Computed values

At the DFT (r2SCAN) level, an O atom (bonded to 3 Ga and 1 Zn; 3.69 Å from the defect) at interstitial H (charge -1; as H on metal; nearest metals Zn at 1.6 Å, Zn at 1.7 Å, In at 3.2 Å, In at 3.4 Å and Zn at 3.4 Å) in InGaZnO$_4$ (amorphous, low density, 5.53 g/cm³) (remark: such values missed their lab check; a learned potential made the glass; usually not the lowest form at this charge) shows a ¹⁷O quadrupolar coupling constant C_Q of 3.88 MHz and a η$_Q$ of 0.75.